| Formula | System | Method | Remark | ¹⁷O quadrupole coupling C_Q (eQV_zz/h) [MHz] | EFG asymmetry parameter η |
|---|---|---|---|---|---|
| amorphous InGaZnO4 of low density (5.53 g/cm³) | O atom (bonded to 2 In and 2 Zn at 1.92 to 2.23 Å), defect-free, quenched sample 3 | DFT (r2SCAN) | such values missed their lab check; a learned potential made the glass | -1.33 | 0.57 |